Computed values

free pair of neutral fluorine and tellurium atoms, lowest-energy electronic state found | scalar-relativistic r2SCAN | ε_HOMO(R = 0.5 Å) -4.04 eV | ε_HOMO(R = 0.6 Å) -3.68 eV | ε_HOMO(R = 0.7 Å) -3.57 eV | ε_HOMO(R = 0.8 Å) -4.85 eV | ε_HOMO(R = 0.9 Å) -4.67 eV | ε_HOMO(R = 1 Å) -4.27 eV
free pair of neutral hydrogen and chromium atoms, lowest-energy electronic state found | scalar-relativistic r2SCAN | ε_HOMO(R = 0.05 Å) -4.40 eV | ε_HOMO(R = 0.07 Å) -4.11 eV | ε_HOMO(R = 0.1 Å) -3.62 eV | ε_HOMO(R = 0.125 Å) -3.33 eV | ε_HOMO(R = 0.15 Å) -3.86 eV | ε_HOMO(R = 0.2 Å) -3.48 eV
free pair of neutral argon and scandium atoms, lowest-energy electronic state found | scalar-relativistic r2SCAN | ε_HOMO(R = 1.1 Å) -3.40 eV | ε_HOMO(R = 1.2 Å) -2.69 eV | ε_HOMO(R = 1.3 Å) -2.32 eV | ε_HOMO(R = 1.4 Å) -2.24 eV | ε_HOMO(R = 1.5 Å) -2.31 eV | ε_HOMO(R = 1.6 Å) -2.45 eV
an isolated pair of neutral Si and Re atoms, lowest electronic state found | scalar-relativistic r2SCAN | ε_HOMO(R = 2 Å) -5.30 eV
isolated Mn⁰–Mn⁰ atom pair, lowest-energy electronic state found | scalar-relativistic r2SCAN | ε_HOMO(R = 0.2 Å) -4.79 eV | ε_HOMO(R = 0.25 Å) -5.48 eV | ε_HOMO(R = 0.3 Å) -5.96 eV | ε_HOMO(R = 0.35 Å) -6.58 eV | ε_HOMO(R = 0.4 Å) -5.97 eV | ε_HOMO(R = 0.45 Å) -4.71 eV
free pair of neutral silver and tantalum atoms, lowest-energy electronic state found | scalar-relativistic r2SCAN | ε_HOMO(R = 1.5 Å) -3.77 eV | ε_HOMO(R = 1.6 Å) -3.70 eV | ε_HOMO(R = 1.8 Å) -3.80 eV | ε_HOMO(R = 2 Å) -4.08 eV | ε_HOMO(R = 2.2 Å) -4.13 eV | ε_HOMO(R = 2.4 Å) -4.19 eV
free pair of neutral zinc and platinum atoms, lowest-energy electronic state found | scalar-relativistic r2SCAN | ε_HOMO(R = 0.8 Å) -5.31 eV | ε_HOMO(R = 0.9 Å) -5.16 eV | ε_HOMO(R = 1 Å) -5.00 eV | ε_HOMO(R = 1.1 Å) -4.87 eV | ε_HOMO(R = 1.2 Å) -4.74 eV | ε_HOMO(R = 1.3 Å) -4.63 eV
free pair of neutral rubidium and xenon atoms, lowest-energy electronic state found | scalar-relativistic r2SCAN | ε_HOMO(R = 0.3 Å) -3.75 eV | ε_HOMO(R = 0.35 Å) -2.85 eV | ε_HOMO(R = 0.4 Å) -3.11 eV | ε_HOMO(R = 0.45 Å) -3.86 eV | ε_HOMO(R = 0.5 Å) -4.42 eV | ε_HOMO(R = 0.6 Å) -4.34 eV